* a free-standing (110) film of 8 cation layers cut from monoclinic (P21/c) HfO2, with 2 H2O taken up on each face per 38 Å² cell: r2SCAN+rVV10 (remark: not checked against measurements) Δd_1,2/d$_{bulk}$ (cation layers counted from the surface, average of both surfaces) -6.2 %, Δd_2,3/d$_{bulk}$ (cation layers counted from the surface, average of both surfaces) 2.4 %, Δd_3,4/d$_{bulk}$ (cation layers counted from the surface, average of both surfaces) -1.6 %, Δd_4,5/d$_{bulk}$ (cation layers counted from the surface, average of both surfaces) 0.9 %
* unsupported (011) nanosheet comprising 8 cationic layers of m-ZrO$_{2}$ (P21/c), with 3 HF taken up on each face per 38 Å² cell: r2SCAN+rVV10 (remark: not checked against measurements) Δd_1,2/d$_{bulk}$ (cation layers counted from the surface, average of both surfaces) 4.3 %, Δd_2,3/d$_{bulk}$ (cation layers counted from the surface, average of both surfaces) -1.8 %, Δd_3,4/d$_{bulk}$ (cation layers counted from the surface, average of both surfaces) 3.0 %, Δd_4,5/d$_{bulk}$ (cation layers counted from the surface, average of both surfaces) -1.0 %
* unsupported (100) nanosheet comprising 6 cationic layers of m-Hf$_{0.5}$Zr$_{0.5}$O$_{2}$ (P21/c), Hf and Zr in alternate planes, with 3 H2O taken up on each face per 27 Å² cell: r2SCAN+rVV10 (remark: not checked against measurements) Δd_1,2/d$_{bulk}$ (cation layers counted from the surface, average of both surfaces) -0.2 %, Δd_2,3/d$_{bulk}$ (cation layers counted from the surface, average of both surfaces) -0.1 %, Δd_3,4/d$_{bulk}$ (cation layers counted from the surface, average of both surfaces) 0.0 %
* unsupported 5-cation-layer slab model of the brookite TiO$_{2}$ (210) surface, indexed on a 9.2 × 5.4 × 5.1 Å cell, bare: r2SCAN+rVV10 (remark: this method missed its lab check) Δd_1,2/d$_{bulk}$ (cation layers counted from the surface, average of both surfaces) -0.2 %, Δd_2,3/d$_{bulk}$ (cation layers counted from the surface, average of both surfaces) -0.7 %